Simulation summary

gaseous VCl3(NEt2), name: trichloro(diethylamido)vanadium
functional: ωB97M-V//ωB97X-D3(BJ)
V 3d share of the extra electron's orbital in the relaxed anion: 57 %
N 2p share of the extra electron's orbital in the relaxed anion: 21 %
Cl 3p share of the extra electron's orbital in the relaxed anion: 14 %
root-mean-square radius of the extra electron's orbital in the relaxed anion: 1.6 Å